First-principles data

We ran HSE12s on Ti2Ag [I4/mmm] (-1% uniaxial strain along [001]) and found that its density of states within about 0.2 eV of the Fermi level is 0.380 states/eV per atom, its mean Fermi velocity is 5.144 10⁵ m/s, its energy relative to the unstrained cell is 0.353 meV/atom and its uniaxial stress, positive in tension is -0.504 GPa.

When the Rh-Au-Cu-Zn compound RhAuCuZn [No. 47] is calculated with LDA (remark: doubtful: it relaxed to a cell whose proportions differ from the given one's by over 8%), the density of states within about 0.2 eV of the Fermi level is 0.404 states/eV per atom and the mean Fermi velocity is 4.524 10⁵ m/s.

When the Ta-Nb-Mo compound Ta2NbMo3 [No. 166] is calculated with r²SCAN, the density of states within about 0.2 eV of the Fermi level is 0.634 states/eV per atom, the Drude plasma energy (mean over directions) is 4.479 eV, the Drude plasma energy (in the basal plane) is 4.606 eV, the Drude plasma energy (along c) is 4.213 eV, the resistivity times mean free path, ρλ (mean over directions) is 12.39 10⁻¹⁶ Ω m² and the resistivity times mean free path, ρλ (in the basal plane) is 12.07 10⁻¹⁶ Ω m².

We ran r²SCAN on the Rh-In compound RhIn2 [No. 123] and found that its density of states within about 0.2 eV of the Fermi level is 0.460 states/eV per atom, its mean Fermi velocity is 7.481 10⁵ m/s, its Drude plasma energy (mean over directions) is 6.138 eV, its Drude plasma energy (in the basal plane) is 6.705 eV, its Drude plasma energy (along c) is 4.807 eV and its resistivity times mean free path, ρλ (mean over directions) is 11.27 10⁻¹⁶ Ω m².

We ran TM on the Ti-Ni-Pd compound TiNiPd2 [No. 123] (at 3 gigapascals) and found that its density of states within about 0.2 eV of the Fermi level is 0.476 states/eV per atom and its mean Fermi velocity is 2.168 10⁵ m/s.

When the Ag-Pt compound Ag3Pt5 [No. 38] is calculated with HSE06 (remark: doubtful), the density of states within about 0.2 eV of the Fermi level is 0.426 states/eV per atom.

When the Mg-Rh-Pd compound Mg6Rh2Pd [No. 164] is calculated with rMS-RPBEl, the density of states within about 0.2 eV of the Fermi level is 0.286 states/eV per atom.

When LuIr [P63/mmc] is calculated with GGA-PBEsol, the density of states within about 0.2 eV of the Fermi level is 0.953 states/eV per atom and the mean Fermi velocity is 3.732 10⁵ m/s.

We ran AM05 on the Pt-Al compound Pt3Al [No. 225] (in the Cu3Al lattice) and found that its density of states within about 0.2 eV of the Fermi level is 0.484 states/eV per atom and its mean Fermi velocity is 4.583 10⁵ m/s.

When the Fe-Ir compound Fe4Ir [No. 87] (uniaxial [110] strain of +2%) is calculated with HSE06, the density of states within about 0.2 eV of the Fermi level is 0.350 states/eV per atom, the spin polarisation near the Fermi level is -35.51 %, the largest spin moment on one atom is 3.222 μB, the energy relative to the unstrained cell is 2.340 meV/atom and the uniaxial stress, positive in tension is 2.980 GPa.

We ran r²SCAN on Ir2Ni2GeSi [P4mm] and found that its density of states within about 0.2 eV of the Fermi level is 0.841 states/eV per atom, its Drude plasma energy (mean over directions) is 3.467 eV, its Drude plasma energy (in the basal plane) is 3.296 eV, its Drude plasma energy (along c) is 3.785 eV, its resistivity times mean free path, ρλ (mean over directions) is 11.53 10⁻¹⁶ Ω m² and its resistivity times mean free path, ρλ (in the basal plane) is 12.48 10⁻¹⁶ Ω m².

When the niobium vanadium nitride Nb4VN5 [No. 38] is calculated with r²SCAN, the density of states within about 0.2 eV of the Fermi level is 0.111 states/eV per atom.

When the titanium molybdenum ruthenium nitride TiMo2RuN2 [No. 44] is calculated with r²SCAN, the density of states within about 0.2 eV of the Fermi level is 0.463 states/eV per atom, the Drude plasma energy (mean over directions) is 2.861 eV and the resistivity times mean free path, ρλ (mean over directions) is 18.52 10⁻¹⁶ Ω m².

When the Cu-In compound Cu3In [No. 139] is calculated with GGA-PBEsol, the density of states within about 0.2 eV of the Fermi level is 0.281 states/eV per atom, the mean Fermi velocity is 12.05 10⁵ m/s, the Drude plasma energy (mean over directions) is 9.070 eV, the Drude plasma energy (in the basal plane) is 9.075 eV, the Drude plasma energy (along c) is 9.060 eV and the resistivity times mean free path, ρλ (mean over directions) is 7.394 10⁻¹⁶ Ω m².

When the Ta-W-Ru compound Ta3W2Ru [No. 123] is calculated with r²SCAN, the density of states within about 0.2 eV of the Fermi level is 0.468 states/eV per atom, the Drude plasma energy (mean over directions) is 5.156 eV, the Drude plasma energy (in the basal plane) is 5.375 eV, the Drude plasma energy (along c) is 4.690 eV, the resistivity times mean free path, ρλ (mean over directions) is 12.45 10⁻¹⁶ Ω m² and the resistivity times mean free path, ρλ (in the basal plane) is 11.65 10⁻¹⁶ Ω m².

We ran HSE06 on the Ti-Ga compound TiGa [No. 38] and found that its density of states within about 0.2 eV of the Fermi level is 0.528 states/eV per atom and its energy relative to the P4/mmm structure is 89.34 meV/atom.

When the strontium palladium iridium germanide SrPdIrGe2 [No. 119] is calculated with r²SCAN, the density of states within about 0.2 eV of the Fermi level is 0.543 states/eV per atom, the Drude plasma energy (mean over directions) is 4.251 eV, the Drude plasma energy (in the basal plane) is 4.499 eV, the Drude plasma energy (along c) is 3.706 eV, the resistivity times mean free path, ρλ (mean over directions) is 14.06 10⁻¹⁶ Ω m² and the resistivity times mean free path, ρλ (in the basal plane) is 11.68 10⁻¹⁶ Ω m².

We ran GGA-PBEsol on ScHfN [P-6m2] and found that its density of states within about 0.2 eV of the Fermi level is 0.373 states/eV per atom.

When SnTi3CGe3 [P3m1] is calculated with rMS-RPBEl, the density of states within about 0.2 eV of the Fermi level is 0.646 states/eV per atom.

When the cobalt nickel silicide CoNiSi2 [No. 99] is calculated with rMS-RPBEl, the density of states within about 0.2 eV of the Fermi level is 0.498 states/eV per atom and the mean Fermi velocity is 3.245 10⁵ m/s.

We ran HSE06 on the Mo-Ni compound Mo3Ni2 [No. 12] and found that its density of states within about 0.2 eV of the Fermi level is 0.382 states/eV per atom.

When ErFe2Si2 [I4/mmm] (+2% biaxial strain in the (001) plane) is calculated with PBEsol+SOC (remark: doubtful), the density of states within about 0.2 eV of the Fermi level is 1.954 states/eV per atom.

When SrMgYWO6 [Cm] (on the lattice of CaMgYWO6) is calculated with SCAN, the density of states within about 0.2 eV of the Fermi level is 0.478 states/eV per atom.

We ran GGA-PBEsol on the titanium tantalum carbide TiTaC2 [No. 160] and found that its density of states within about 0.2 eV of the Fermi level is 0.456 states/eV per atom and its mean Fermi velocity is 3.452 10⁵ m/s.

When WS2 [P63mc] (on the lattice of SnS2) is calculated with r²SCAN+rVV10, the density of states within about 0.2 eV of the Fermi level is 0.695 states/eV per atom.

When TiCu2Al [Fm-3m] (+1.5% uniaxial strain along [110]) is calculated with SCAN, the density of states within about 0.2 eV of the Fermi level is 0.401 states/eV per atom and the mean Fermi velocity is 5.303 10⁵ m/s.

When the Zr-Li-Au compound Zr2LiAu [No. 123] is calculated with PBEsol+SOC, the density of states within about 0.2 eV of the Fermi level is 0.941 states/eV per atom and the mean Fermi velocity is 4.024 10⁵ m/s.

When the Sc-Zr-Rh-Cu compound ScZrRhCu [No. 216] (at 12 gigapascals) is calculated with r²SCAN+D3(BJ)-ATM, the density of states within about 0.2 eV of the Fermi level is 0.647 states/eV per atom and the mean Fermi velocity is 4.398 10⁵ m/s.

When the calcium lanthanum silver arsenide CaLaAg2As2 [No. 164] (in the CaLaPd2As2 lattice) is calculated with MGGAC, the density of states within about 0.2 eV of the Fermi level is 0.315 states/eV per atom.

When the hafnium zirconium vanadium nitride Hf2ZrVN4 [No. 25] (in the Hf2ZrTaN4 lattice) is calculated with TM, the density of states within about 0.2 eV of the Fermi level is 0.471 states/eV per atom.

When Y2LaGaN [P4/mmm] is calculated with optB88-vdW, the density of states within about 0.2 eV of the Fermi level is 0.416 states/eV per atom.

When TiNbVW [F-43m] (-1.5% biaxial strain in the (001) plane) is calculated with optB88-vdW, the density of states within about 0.2 eV of the Fermi level is 1.659 states/eV per atom, the mean Fermi velocity is 3.822 10⁵ m/s, the energy relative to the unstrained cell is 5.599 meV/atom and the mean in-plane stress, positive in tension is -4.063 GPa.